First-principles data

PET-OMat-S (machine-learned potential) run on ordered ZnSe₀.₁₂₅Te₀.₈₇₅ (Pmm2, #25) (remark: without LO-TO splitting) finished: highest zone-center phonon = 195 cm-1
rVV10 run on C₆H₃I₂NSe₃ (P1̄, #2) (remark: without LO-TO splitting) finished: highest zone-center phonon = 3108 cm-1
HSE run on MnSiN2 (P63/mmc) (remark: not the ground state; without LO-TO splitting) finished: highest zone-center phonon = 999 cm-1
HSE run on Ga₃Nb₂Ti (Cmmm, #65) (remark: without LO-TO splitting) finished: highest zone-center phonon = 293 cm-1
PET-MAD-S 1.6 (machine-learned potential) run on Ti2WC2 (P4/mbm) (remark: without LO-TO splitting) finished: highest zone-center phonon = 599 cm-1
GGA-PBEsol run on Au₂Sr (P6/mmm, #191) (remark: without LO-TO splitting) finished: highest zone-center phonon = 128 cm-1
r2SCAN+rVV10 run on HfNbZrS6 (R3) (remark: without LO-TO splitting) finished: highest zone-center phonon = 349 cm-1
rVV10 run on C₆H₈FNS₂ (P4₁, #76) (remark: without LO-TO splitting) finished: highest zone-center phonon = 3298 cm-1
GGA-PBEsol run on Au₃Ge (I4/mmm, #139) (remark: without LO-TO splitting) finished: highest zone-center phonon = 135 cm-1
GGA-PBEsol run on Sc4CoAg2Ga (R-3m) (remark: without LO-TO splitting) finished: highest zone-center phonon = 240 cm-1
SevenNet-l3i5 (machine-learned potential) run on CsCl-type CuTi (remark: without LO-TO splitting) finished: highest zone-center phonon = 167 cm-1
PET-OMAD-S (machine-learned potential) run on Cu₂HfP₂ (P3̄m1, #164), (0001)-plane biaxial strain: -1.5% (remark: without LO-TO splitting) finished: highest zone-center phonon = 370 cm-1